## BaGaGeH (space group P3m1), lattice fixed to that of SrGaGeH
GGA-PBEsol results
mean distance from the Ba site to its 3 nearest neighbours: 2.477 Å

## BaGa2O4 (barium gallate) (space group Cc)
GGA-PBEsol results
mean distance from the Ba site to its 3 nearest neighbours: 2.691 Å